- Al5 Rh4 Ti1 in P4/mmm, -2.25% biaxial strain in (001), no Poisson relaxation: r2SCAN density of states within about 0.2 eV of the Fermi level 0.305 states/eV per atom, energy relative to the unstrained cell 20.68 meV/atom, mean in-plane stress, positive in tension -10.88 GPa
- Bi1 Ga1 Sn1 in I4mm, +1% biaxial strain in (100), no Poisson relaxation: PBEsol density of states within about 0.2 eV of the Fermi level 0.512 states/eV per atom, mean Fermi velocity 10.99 10⁵ m/s, energy relative to the unstrained cell 1.799 meV/atom, mean in-plane stress, positive in tension 1.133 GPa
- Cl6 Cr2 Mg1 in C2/m: LDA density of states within about 0.2 eV of the Fermi level 0.745 states/eV per atom, spin polarisation near the Fermi level 100 %, largest spin moment on one atom 3.667 μB
- Al4 Au3 Ru1 in P4/mmm: LDA (VWN) density of states within about 0.2 eV of the Fermi level 0.410 states/eV per atom
- Fe2 Hf1 In1 in P4/mmm, in the TiFe₂In lattice: LDA density of states within about 0.2 eV of the Fermi level 1.162 states/eV per atom, mean Fermi velocity 1.877 10⁵ m/s, spin polarisation near the Fermi level -49.63 %, largest spin moment on one atom 0.359 μB, magnetocrystalline anisotropy (positive for an easy axis) 0.026 meV/atom, magnetocrystalline anisotropy per volume (positive for an easy axis) 0.317 MJ/m³
- rutile VO2 in P42/mnm, -1.5% uniaxial strain along [110]: BEEF-vdW density of states within about 0.2 eV of the Fermi level 0.516 states/eV per atom, spin polarisation near the Fermi level 99.36 %, largest spin moment on one atom 1.076 μB
- Au2 Nb1 in P6/mmm, +3% (0001) biaxial strain: rMS-RPBEl (remark: doubtful) density of states within about 0.2 eV of the Fermi level 0.312 states/eV per atom, mean Fermi velocity 5.571 10⁵ m/s
- Hg1 Ir7 in Fm3̄m, -1.5% (111) biaxial strain: MVS density of states within about 0.2 eV of the Fermi level 0.804 states/eV per atom
- Co2 W1 in C2/m, 6 GPa: HSE06 density of states within about 0.2 eV of the Fermi level 0.579 states/eV per atom
- Fe3 Mn1 Te4 in P4̄2m: PBEsol density of states within about 0.2 eV of the Fermi level 1.197 states/eV per atom, spin polarisation near the Fermi level 33.88 %, largest spin moment on one atom 2.944 μB, magnetocrystalline anisotropy per volume (positive for an easy axis) -0.840 MJ/m³, orbital moment of the most magnetic element 0.056 μB
- AlB2-type NbB₂, +4.5% shear deformation between [11̄00] and [112̄0]: r2SCAN density of states within about 0.2 eV of the Fermi level 0.333 states/eV per atom, mean Fermi velocity 8.370 10⁵ m/s, energy relative to the unstrained cell 14.52 meV/atom, shear stress 11.12 GPa
- Ba2 O5 Pd3 in Cmmm, 15 GPa: OFR2 density of states within about 0.2 eV of the Fermi level 0.551 states/eV per atom
- Al1 Mn1 in Pm3̄m: HSE06 density of states within about 0.2 eV of the Fermi level 0.321 states/eV per atom, spin polarisation near the Fermi level -56.27 %, largest spin moment on one atom 3.900 μB [experiment: Al1 Mn1 (τ, P4/mmm): ordered moment 1.94 μB (for Mn)]
- Ti in Pm3̄n: AM05 density of states within about 0.2 eV of the Fermi level 2.390 states/eV per atom, spin polarisation near the Fermi level -21.88 %, largest spin moment on one atom 0.381 μB
- Sr2FeCrSe6 in Fm-3m: r2SCAN density of states within about 0.2 eV of the Fermi level 0.608 states/eV per atom, spin polarisation near the Fermi level 33.43 %, largest spin moment on one atom 3.441 μB
- CGe2Si5 in Pmm2: SCAN+rVV10 density of states within about 0.2 eV of the Fermi level 0.034 states/eV per atom